Calculated properties

Formula, Symmetry, Case, Method, "Seebeck coefficient (1e+18 cm⁻³ doping, 300 K) [μV/K]", "Seebeck coefficient (1e+19 cm⁻³ doping, 300 K) [μV/K]", "Seebeck coefficient (1e+20 cm⁻³ doping, 300 K) [μV/K]", "Seebeck coefficient (1e+21 cm⁻³ doping, 300 K) [μV/K]"
GaZnAgS3, Cm, p-type transport, r²SCAN + SOC, 602, 404, 211, 50